compound; case; theory; remark; acidity constant pK_a at 25 °C
acid–base equilibrium [Ni(C₂H₃N₃)(H₂O)₅]²⁺ ⇌ H⁺ + [Ni(C₂H₂N₃)(H₂O)₅]⁺ in aqueous medium; ligand, in any protonation state: 1,2,4-triazole; PBE0-D3(BJ)/SMD//B3LYP-D4 with 12 explicit outer waters; "the same calculation in ωB97M-V/SMD missed its lab check; the method's mean absolute error on like measurements is 2.2 log units"; 4.5